When InAlTe2 [Cm] is calculated with DFT (PBEsol), the volume is 29.7 Å³/atom.